Simulation summary

[PBEsol] clinopyroxene MgGeO3 (C2/c), (001) surface, 7.6 Å film: electron affinity χ = 4.9 eV
[PET-OMAD-S (machine-learned potential)] ZnAuGe2 (Pmn21) (remark: doubtful: it relaxed to a cell whose proportions differ from the given one's by over 8%): E_f = 0.1 eV/atom
[LDA] Al3N2P (P3m1), neutral Al vacancy (site 6 of 6), 36-atom cell, from the pure elements (remark: doubtful: it includes the strain energy of another functional's geometry): formation enthalpy = 0.5 eV
[PBE] TiSiC2 (R3m), (11-20) surface, 4.8 Å film: ionization energy = 4.2 eV
[rev-vdW-DF2] NbW3S8 (Pmm2), neutral Li interstitial, 24-atom cell, from the pure elements (remark: doubtful: it includes the strain energy of another functional's geometry): formation enthalpy = -1.8 eV
[r2SCAN] tetragonal C3GeSi4 (P-4m2), neutral silicon vacancy (V_Si) (next to 4 C), 32 atoms per supercell, pure elements as reference (remark: doubtful): formation enthalpy = 3.9 eV
[PBE] rhombohedral CoLa2Ni (R3m), (11-20) facet, slab thickness = 8.1 Å (remark: doubtful: the cell's symmetry or starting geometry may have kept it from a lower structure): vacuum work function = 2.9 eV
[PBE] trigonal Ge2SbScTe5 (P3m1), neutral antimony on the germanium site (Sb_Ge) (site 2 of 2), 36 atoms per supercell, pure elements as reference (remark: doubtful: it includes the strain energy of another functional's geometry): formation enthalpy = 0.7 eV
[PBEsol] Ta4NbVN6 (P3): DOS within ~0.4 eV of EF = 0.190 states/eV per atom, ΔE_mix vs. P-6 Ta5VN6 and P-6 Nb5VN6 = -4.626 meV atom⁻¹
[LDA] delta-WN (P-6m2), O substituting for N, under +0.8% of biaxial strain in the (0001) plane, 25% O: DOS within ~0.4 eV of EF = 0.469 states/eV per atom
[PET-MAD-S 1.6+D3(BJ) (machine-learned potential)] HfTi2Si3C6 (Cm): volume = 12 Å³ per atom
[MACE-MPA-0 (machine-learned potential)] orthorhombic GeO4Sn (Cmmm): volume = 11 Å³ per atom